[HSE] NiSiSe [Pca2_1, #29]: theoretical band gap = 0.37 eV
[r²SCAN] Ti3W2Mo4C9 [R-3m]: elastic shear modulus = 242.5 GPa, elastic modulus (E) = 587 GPa
[r2SCAN+rVV10] Sc3SbSe6 [C2/m]: volume = 25.4 Å³ per atom
[r²SCAN] Ca3Ir4Sn4 [I-43m, #217]: density = 8.83 g/cm3, energy relative to the most stable decomposition products = 47 meV/atom, cohesive energy = 4.90 eV per atom, electronic density of states at the Fermi level N(EF) = 0.67 per eV per atom
[r²SCAN] Gd6CoBi2 [P-62m, #189]: heat of formation = -0.56 eV per atom
[r²SCAN] SrNi2Si [Pmmn]: total magnetic moment per atom = 0.00 μ_B/atom
[r2SCAN+rVV10] K2PoI6 [P4_2/m, #84]: volume = 46.3 Å³ per atom
[r2SCAN+rVV10] Rb2CuHgBr6 [P-1]: heat of formation = -1.10 eV per atom
[r²SCAN] Li2PdF4 [I4/mmm]: total magnetic moment per atom = 0.00 μ_B/atom
[HSEsol] CdZnSiTe4 [I-4, #82]: theoretical Eg^dir = 2.45 eV, density = 5.39 g/cm3
[r²SCAN] LiBePO4 [Pc, #7]: total magnetic moment per atom = 0.00 μ_B/atom
[GGA-PBE] PrSi2 [I4_1/amd, #141] (remark: 4f moments left out): total magnetic moment per atom = 0.00 μ_B/atom
[r2SCAN+rVV10] PdClF [I4_1, #80]: total magnetic moment per atom = 0.00 μ_B/atom
[HSE] Cs2ThO3 [P63/mcm]: theoretical Eg^dir = 4.02 eV
[r²SCAN] YPtSi [P2_13, #198]: density = 8.48 g/cm3, energy relative to the most stable decomposition products = 62 meV/atom, cohesive energy = 6.05 eV per atom, electronic density of states at the Fermi level N(EF) = 0.14 per eV per atom
[r²SCAN] BaAg2TiSe4 [P2, #3]: theoretical band gap = 1.28 eV
[r²SCAN] CsLa2CuSe6 [C2/m, #12]: density = 5.17 g/cm3, energy relative to the most stable decomposition products = -1 meV/atom, cohesive energy = 4.27 eV per atom
[r²SCAN] Na5TlSe4 [C2]: density = 3.76 g/cm3, cohesive energy = 2.78 eV per atom
[DD-r2SCANH with spin-orbit coupling] BaCuSeF [P4/nmm, #129]: DD-r²SCANH Eg(min. direct) − Eg(fundamental) = 0.00 eV
[r2SCAN+U] CsNaMnF5 [Amm2, #38]: heat of formation = -2.95 eV per atom
[evGW0 from r2SCAN] ZnSO4 [Pnma, #62]: minimum vertical QP gap in eigenvalue-only self-consistent GW with fixed W (evGW0) = 8.06 eV
[HSE] Na2LiPS4 [P-42m, #111]: theoretical band gap = 4.42 eV
[r2SCAN+U] SrYMnFeO6 [Pc, #7]: theoretical Eg^dir = 2.20 eV
[r²SCAN] MgAuGa [P-62m, #189]: elastic shear modulus = 33.7 GPa, elastic modulus (E) = 89 GPa
[r2SCAN+U] Co2As2O7 [Amm2, #38]: total magnetic moment per atom = 0.00 μ_B/atom
[GGA-PBE] Nb4Ru3 [R-3, #148]: volume = 16.2 Å³ per atom
[r²SCAN] Li2AgAl [F-43m, #216]: bulk modulus B0 = 54 GPa
[r²SCAN] LaSb [P6_3/mmc, #194], NSP calculation: heat of formation = -1.50 eV per atom; vs experiment: LaSb (NaCl type, Fm-3m): formation enthalpy -70.8 kcal/mol, or -1.54 eV/atom
[r2SCAN+rVV10] Na3La2Sb3 [R-3m, #166]: theoretical band gap = 0.39 eV
[GGA-PBE] VFeSb [P-3m1, #164]: heat of formation = 0.06 eV per atom
[r2SCAN+D4] NH4PI4 [P-1]: theoretical band gap = 1.84 eV
[HSE] CsGaI4 [I-4, #82]: theoretical Eg^dir = 3.95 eV